First-principles data

β′-ZnAg [Pm-3m], biaxial ε∥ = +2%, (001) plane
functional: MS2
density of states N(E) averaged over approximately EF ± 0.2 eV: 0.245 states/eV per atom
Fermi-surface average of vF: 14.08 10⁵ m/s

BaSi [Cmcm], biaxial ε∥ = +3%, (001) plane
functional: PBE
density of states N(E) averaged over approximately EF ± 0.2 eV: 0.377 states/eV per atom
strain energy: 13.15 meV atom⁻¹
average of the two in-plane principal stresses (tension taken as positive): 2.103 GPa

Al2GaScP4 [P4/mmm]
functional: optB88-vdW
density of states N(E) averaged over approximately EF ± 0.2 eV: 0.290 states/eV per atom

Cu2SiP2 [Pmmm], at 10 GPa
functional: PBEsol
density of states N(E) averaged over approximately EF ± 0.2 eV: 0.372 states/eV per atom

WP [P-6m2], biaxially strained by +3% in the (0001) plane, cell otherwise fixed
functional: TPSS
density of states N(E) averaged over approximately EF ± 0.2 eV: 0.456 states/eV per atom
Fermi-surface average of vF: 5.962 10⁵ m/s

Al3MoTi4 [Cm], biaxial ε∥ = -3%, (100) plane
functional: r2SCAN
remark: doubtful: the average over energy may be far from the value at the Fermi level itself, and can even change the other way
density of states N(E) averaged over approximately EF ± 0.2 eV: 0.785 states/eV per atom

Ta3Ge2Si4 [C2]
functional: PBE
density of states N(E) averaged over approximately EF ± 0.2 eV: 0.380 states/eV per atom

Co2IrTi [P4/mmm], biaxially strained by +1% in the (110) plane, cell otherwise fixed
functional: optB88-vdW
density of states N(E) averaged over approximately EF ± 0.2 eV: 1.149 states/eV per atom
Fermi-surface average of vF: 2.928 10⁵ m/s